DFT results

bulk ZnO (P63mc) in which cerium occupies 2.78% of the zinc positions (impurity density 1.2×10²¹ cm⁻³), neutral dopant array, unrelaxed cell (undoped r2SCAN lattice), site symmetry m, SOC off
functional: r2SCAN
remark: not checked against measurements; another form is close in energy, and other methods may prefer it
mean energy of the lowest majority-spin Ce f level in the conduction band (above the valence band edge): 2.40 eV
bottom of the lowest majority-spin Ce f level in the conduction band (above the valence band edge): 2.25 eV
top of the lowest majority-spin Ce f level in the conduction band (above the valence band edge): 2.48 eV
filling of the lowest majority-spin Ce f level in the conduction band: 90 %
share on Ce of the lowest majority-spin Ce f level in the conduction band: 90 %